DFT-r2SCAN predicts that Ti2N (R-3m) has an unsigned quadrupole coupling constant (QCC) of N of 0.275 MHz and a maximum nitrogen nuclear quadrupole resonance (NQR) frequency of 0.206 MHz.

r2SCAN+rVV10 gives Ba3MnUS6 (R-3c) a valence-band hole effective mass within the ab plane of 17 m_0 and a hole effective mass along the c axis of 0.44 m_0.

DFT-r2SCAN gives ZnZr2Se4 (Fd-3m) an EFG asymmetry (Se) of 0.00.

DFT-r2SCAN predicts that BaU2N4 (Fd-3m) has a calculated band-gap energy of 0.59 eV.

DFT-r2SCAN gives Ba2Pt3AgGe4 (P-4m2) an average Bader charge of Ba of 1.28 e, an average Bader charge of Pt of -1.02 e, an average Bader charge of Ag of -0.20 e and an average Bader charge of Ge of 0.17 e.

DFT-r2SCAN gives Rh2CuAl3 (Cmmm) a Rh 4d electron count per atom (filled states) of 8.5, a barycentre of the filled part of the Rh 4d band referenced to the Fermi energy of -3.33 eV, a Cu 3d electron count per atom (filled states) of 9.7, a barycentre of the filled part of the Cu 3d band referenced to the Fermi energy of -3.95 eV, an Al 3p electron count per atom (filled states) of 2.2 and a barycentre of the filled part of the Al 3p band referenced to the Fermi energy of -4.54 eV.

DFT-HSE06 gives Rb2VI5Br (Fmm2) a size of the largest magnetic moment inside any vanadium atomic sphere of 1.19 Bohr magnetons.

DFT-r2SCAN predicts that Er10Ru10C19 (Cm) has an average imaginary part of the interband relative permittivity (800–2500 nm) of 15.

DFT-r2SCAN predicts that Zr2RuAg (P4/mmm) has an electronic DOS at the Fermi energy of 0.85 per eV per atom.

r2SCAN+U predicts that Rb2Cu(H2P2O7)2·2H2O (P-1) has a P 3p electron count per atom (filled states) of 1.1, an occupied P 3p band centre relative to the VBM of -5.74 eV, an O 2p electron count per atom (filled states) of 5.0 and an occupied O 2p band centre relative to the VBM of -3.32 eV.

DFT-r2SCAN gives MgNi4Zn5 (P4/mmm) a width of the photon-energy range with hyperbolic dispersion of 0.00 eV and an average imaginary part of the interband relative permittivity (800–2500 nm) of 38.

r2SCAN + spin-orbit coupling gives C10H18N2O7Zn (P-1) a hole-band spin splitting of 0.00 meV, a linear-in-k valence-band spin-splitting parameter of 0.00 eV Å, an energy separation of the spin-split conduction bands of 0.00 meV and a conduction band spin splitting parameter αc of 0.00 eV Å.